Computed values

the gas-phase dissociative electron attachment e⁻ + In(SH)2 → In(SH)⁻ + SH by ωB97M-V//ωB97X-D3(BJ) (remark: not checked against measurements) -> 0 K thermochemical threshold energy 0.96 eV
gas-phase ion-pair formation e⁻ + SnMe3(vinyl) → SnMe2(vinyl)⁺ + CH3⁻ + e⁻ by ωB97M-V//ωB97X-D3(BJ) (remark: not checked against measurements) -> 0 K thermochemical threshold energy 9.17 eV
the gas-phase ion-pair formation e⁻ + BF3(OH2) → BF3⁻ + H2O⁺ + e⁻ by ωB97M-V//ωB97X-D3(BJ) (remark: not checked against measurements) -> 0 K thermochemical threshold energy 13.38 eV
the gas-phase dissociative ionization e⁻ + SiHFCl → SiHF⁺ + Cl + 2 e⁻ by r2SCAN-D4//ωB97X-D3(BJ) (remark: not checked against measurements) -> 0 K thermochemical threshold energy 12.96 eV
the gas-phase dissociative ionization e⁻ + MoOS → MoO⁺ + S + 2 e⁻ by r2SCAN-D4//ωB97X-D3(BJ) (remark: not checked against measurements; a ground state's spin is unsure) -> 0 K thermochemical threshold energy 12.59 eV
F⁻ + BFI⁺ ion-pair channel of gas-phase BF2I under electron impact by CCSD(T)//ωB97X-D3(BJ) (remark: not checked against measurements) -> 0 K thermochemical threshold energy 11.14 eV
electron-attachment-induced dissociation of gaseous SO into O⁻ and a neutral sulfur atom by ωB97M-V//ωB97X-D3(BJ) (remark: not checked against measurements) -> 0 K thermochemical threshold energy 3.93 eV
gas-phase dissociative ionization e⁻ + TiEt → Ti + C2H5⁺ + 2 e⁻ by ωB97M-V//ωB97X-D3(BJ) (remark: not checked against measurements; a ground state's spin is unsure) -> 0 K thermochemical threshold energy 9.81 eV
gas-phase dissociative electron attachment e⁻ + Ni(CO)2(NCMe) → Ni(CO)(NCMe)⁻ + CO, NCMe: acetonitrile by PBE0-D3(BJ)//ωB97X-D3(BJ) (remark: not checked against measurements; the double hybrid and the other functionals disagree) -> 0 K thermochemical threshold energy 0.92 eV
gas-phase ion-pair formation e⁻ + Si(OMe)(OEt) → Si(OMe)⁺ + OEt⁻ + e⁻ by CCSD(T)//ωB97X-D3(BJ) (remark: not checked against measurements) -> 0 K thermochemical threshold energy 9.37 eV
the gas-phase ion-pair formation e⁻ + GeH3(NEtMe) → GeH3⁻ + NEtMe⁺ (rearranged) + e⁻ by ωB97M-V//ωB97X-D3(BJ) (remark: not checked against measurements) -> 0 K thermochemical threshold energy 6.50 eV
gas-phase dissociative electron attachment e⁻ + PCl2(NHMe) → PCl2⁻ + NHMe by CCSD(T)//ωB97X-D3(BJ) (remark: not checked against measurements) -> 0 K thermochemical threshold energy 1.71 eV